Computed values

Compound  Space group  System  Method  Remark  Result
β-Si3N4(0001) with 6.0 F and 6.0 NH per nm²  -  etch step (*N)2(*NH)SiF + HF(g) + HF(g) → (*N)2SiF2···*NH2 + HF(g) (HF adding across the Si-N back bond (to *NH), with a second HF as the proton's relay), 1.50 nm² cell  r²SCAN+rVV10  -  Δμ⊥ per cell (initial surface → TS, outward positive) -0.54 e Å; outward surface dipole change per cell from before to after the step, with any gas-phase product removed -0.17 e Å
two-atom system of uncharged Sc and Lu in free space  -  lowest electronic state found, head-on collision, by centre-of-mass energy  scalar-relativistic LDA  not checked against measurements  closest-approach distance at 1 eV 1.860 angstrom; closest-approach distance at 3 eV 1.745 angstrom; closest-approach distance at 10 eV 1.550 angstrom; closest-approach distance at 30 eV 1.320 angstrom; closest-approach distance at 100 eV 1.055 angstrom; closest-approach distance at 300 eV 0.829 angstrom
aqueous oxidation of the Si-H bond of Si(OSiH3)3-H (a cluster model of silicon's native oxide) by H2O2 with H3O⁺  -  3 further explicit waters, etchant at 1 mol/L, its parts already together, multistep oxidation  PBE0-D3(BJ)/SMD//B3LYP-D4  this method missed its lab check  ΔG of the reactant complex vs. separated reactants (25 °C) 27.5 kJ/mol; ΔG‡(TS1) relative to separated reactants (Si–O formation + 2 H transfers, 25 °C) 84.7 kJ/mol; relative Gibbs energy of the intermediate adduct (25 °C, separated reactants taken as zero) 79.3 kJ/mol; Gibbs energy of the second transition state relative to the separated reactants (H-O forms, Si-H breaks, O-O breaks and 2 H transfers, 25 °C) 108.8 kJ/mol; Gibbs energy ΔG of the post-reactive complex relative to the reactants at infinite separation (25 °C) -440.1 kJ/mol
gas-phase reaction NHCHCHNH → NHCHCHN + H  -  -  a collision-limit estimate on ωB97M(2)//PBE0-D3(BJ) with Lindemann falloff  not checked against measurements  log10 of the upper limit to the rate constant in s⁻¹ at 300 °C in 100 Pa of N2 -17.8
the first transition state in the aqueous cleavage of the Si-O bond of Si(OSiH3)3-OH (a cluster model of SiO2) by F⁻ with NH4⁺  -  3 further explicit waters, etchant at 1 mol/L, its parts already together, associative path; at this point: Si-F forms  ωB97M-V/SMD//B3LYP-D4  -  Wiberg bond order between the central Si and the leaving O 0.74; IAO partial charge of the central Si 1.89 e; leaving O atom charge (IAO) -0.88 e; Wiberg bond index (WBI) for the incipient Si–F bond 0.20
SiO on tetragonal MoSi2(112) with Si termination  -  -  detailed balance with unit sticking on optB88-vdW//rev-vdW-DF2  the same calculation in rev-vdW-DF2 missed its lab check on binding energies; the surface itself rearranges  log10 of the rate constant for desorption in s⁻¹ at 200 °C -7.7; log10 of the rate constant for desorption in s⁻¹ at 300 °C -3.5; log10 of the rate constant for desorption in s⁻¹ at 400 °C -0.6
Ir  Fm-3m  free-standing 0.95 nm thick (110) film, 7 atomic layers, 300 K, current along [001]  RPBE on rescaled r²SCAN geometries  not checked against measurements  Sharvin conductance per unit width 16.7 G₀/nm; Sharvin conductance per unit cross section GSh/A 1.35 ×10¹⁵ S/m²; conductance per unit cross section relative to bulk in the ballistic limit 0.671; relative conductivity σ/σ_bulk (constant-τ approximation, same τ for both) 0.352
TiCl4* + AlCl2* -> AlCl3* + TiCl3* on γ-TiAl(110) with Al termination  -  -  harmonic transition-state theory on rev-vdW-DF2  this method missed its lab check on barriers  log10 of the forward rate constant in s⁻¹ at 200 °C, per site at unit coverages 8.4; log10 of the forward rate constant in s⁻¹ at 300 °C, per site at unit coverages 9.1; log10 of the forward rate constant in s⁻¹ at 400 °C, per site at unit coverages 9.6; log10 of the reverse rate coefficient in s⁻¹ per surface site at 300 °C, for unit coverages of the reacting species 11.4
HCO adsorbed on the (10-12) facet of NbSi2 with Si as the terminating layer  -  -  optB88-vdW//rev-vdW-DF2  the same calculation in rev-vdW-DF2 missed its lab check  formation energy taking CH4(g), H2O(g) and H2(g) as reference states 1.05 eV
hydrogenated amorphous silicon carbonitride (a-SiCN:H, 39 at.% H, Si36N22C28H54 cell)  -  reaction Si-H + NH3 → Si-NH2 + H2 of one molecule with one Si-H bond, at the bond with the lowest transition state found  r²SCAN on r²SCAN+rVV10 geometries  barely checked against measurements; the glass is a bond-switching model; probably about 0.2 eV too low, to judge by coupled cluster on molecules  barrier height from the molecule's lowest-energy configuration adjacent to the bond 1.32 eV
a-InZnO (In:Zn = 1:1)  -  O atom (bonded to 1 In and 3 Zn at 1.91 to 2.32 Å), defect-free, quenched sample 1  LAK on r²SCAN geometries  such values missed their lab check; a learned potential made the glass  ¹⁷O QCC (C_Q) 3.21 MHz
CHCHCH* → C2H2* + CH* on Mo(110)  -  -  RPBE//rev-vdW-DF2  -  forward barrier Ea,fwd, referenced to the adsorbed reactant 0.16 eV
bixbyite In2O3  Ia-3  C_O–Ge_In center, charge +3, C1 symmetry, local vibrational mode: the 4th highest of 4  r2SCAN  its lab check passed, but had no case like this  Δω_harm (¹²C→¹³C at defect C) -12.6 cm⁻¹
GaSb-I  -  P_Ga defect, neutral  r2SCAN  rough, as its electronic state depends on the k-points  dNN(P–Sb) 2.67 angstrom; bond-stretching force constant k between P and its nearest Sb neighbor 4.0 eV/Å²; P–Sb distance (2nd to 4th nearest Sb atoms) 2.72 angstrom; P–Sb stretching force constant for the 2nd to 4th nearest Sb atoms 2.7 eV/Å²
otherwise Cl-passivated Si(001)-(2 × 1) surface  -  reaction SiF4(g) → SiF3* + F* (dissociative adsorption) at the two atoms of one dimer (bare Si and bare Si), 2.36 nm² cell  r²SCAN+rVV10  -  Δμ⊥ per cell (TS minus unreacted surface, positive toward vacuum) -0.10 e Å; Hirshfeld charge at the TS geometry of the F atom taking part in the reaction -0.07 e; change in the cell's outward dipole (with the products adsorbed, from the surface before the step) -0.17 e Å
unsupported (101) nanosheet comprising 8 cationic layers of orthorhombic Pca21-HfO2  -  polar axis c, at +1.5% biaxial strain, with 1 × (OH⁻ added on the positive face and H⁺ added on the negative face) per 37 Å² cell  HSE06 on r²SCAN+rVV10 geometries  this method missed its lab check; sensitive to the arrangement of H; the k-mesh can miss a band edge  ionisation energy from the bulk band edge (polarisation's positive face) 8.43 eV; IP (bulk VBM, P⁻ surface) 6.59 eV
*SiBr4 → *SiBr3 + *Br on C54-TiSi2(111) (Si-terminated)  -  -  rev-vdW-DF2  -  stretched Br-Si bond length in the TS geometry (bond breaking) 2.46 angstrom; ν‡ (magnitude of the imaginary frequency, fixed slab) 60 cm⁻¹; Bader charge on the adsorbate in the transition state (net) -0.34 e; ΔZPE‡ (forward) -0.02 eV
In-doped tetragonal (P42/nmc) HfO2 with In on 18.8% of cation sites and compensating vacancies on 4.69% of O sites  -  stress-free, one quasi-random Hf26In6O61 cell  r²SCAN+rVV10  the tetragonal cell is distorted, and is tetragonal only on average  cell volume divided by the number of cation sites 33.09 Å3
2H-WSe2  -  Cd_W defect  DD-RSH-CAM  -  no-phonon line energy for electron trapping by the defect in charge state 0 1.09 eV; relaxation energy E_rel (electron capture, initial charge 0) 0.06 eV; luminescence peak if a centre of charge 0 captures an electron radiatively 1.03 eV; emission FWHM at 300 K for electron capture in charge state 0 0.13 eV
4H-SiC  -  O_C defect, 4H polytype, charge +1, spin 1/2, on the hexagonal site of C, about Cs symmetry, nucleus: Si with 3 C at 1.85 Å, with the most spin  r²SCAN on HSE06 geometries  the isotropic part lacks core polarization  Si-29 contact hyperfine constant -384 MHz; A_dip(²⁹Si) (A∥ = A_iso + 2A_dip) -62.8 MHz
H interstitial in 1:4:1 (In:Ga:Zn) amorphous In-Ga-Zn oxide  -  174-atom sample no. 8  HISS  a learned potential made the glass; the activation energy is too high, to judge by measurements  percolation barrier for migration, referenced to the deepest site, charge +1 1.79 eV
HfSiO4  I41/amd  V_O defect, net spin 0 μB at charge -2 and 1 μB at charge -3  DD-r²SCAN  the spin is unsure; a lower electronic state was found; such values missed their lab check  vertical emission energy for radiative electron capture at charge state -2 0.18 eV; optical ionization energy (vertical) for electron detrapping from charge -3 2.04 eV; photon energy of vertical emission on hole capture at charge -3, if radiative 6.54 eV; optical ionization energy (vertical) for hole detrapping from charge -2 8.41 eV
bare TiN(100)  -  Cl atom (bonded to B, and to Ti of the surface; one of 3 alike) of intact adsorbed BCl3, coverage 0.86 per nm²  r²SCAN on r²SCAN+rVV10 geometries  -  Bader effective charge of chlorine in the ground state -0.72 e; Bader charge on core-ionised Cl, counting the hole's positive charge -0.06 e; Bader electron gain ΔN of the adsorbate in response to core ionization (overestimates the transferred charge) 0.41; CLS_max − CLS_min for Cl 2p3/2 over like atoms (initial state) 0.17 eV
gas-phase reaction Pt(CH2CHCH2)2 → Pt + CH2CHCH2CH2CHCH2  -  -  PBE0-D3(BJ)  -  ν_imag of the transition state (magnitude) 347 cm⁻¹; stretched Pt-C bond length in the TS geometry (bond breaking) 2.506 angstrom; forming C–C bond length in the transition state 2.345 angstrom